Computed values

Compound & System & Functional & Result \\
\hline
atomic O on mixed-terminated (Al/Co) CoAl(110) precovered with 6.6 AlCl species per nm² & periodic surface cell of 0.91 square nanometres & rev-vdW-DF2 & nearest surface Al distance from adsorbate O 1.83 Å; nearest surface Co distance from adsorbate O 1.93 Å \\
Ru(acac)2(CO)2 adsorbed on Al-terminated RuAl(100) precovered with 11.2 H per nm² & 1.61 nm² cell, acac: acetylacetonate & rev-vdW-DF2 & nearest surface Al distance from adsorbate O 1.78 Å; nearest surface Al distance from adsorbate C 2.08 Å; longest intra-adsorbate Ru-C bond length 2.36 Å; maximum C–C bond distance in the adsorbate 1.52 Å; longest intra-adsorbate Ru-O bond length 2.31 Å; longest intra-adsorbate C-O bond length 1.46 Å \\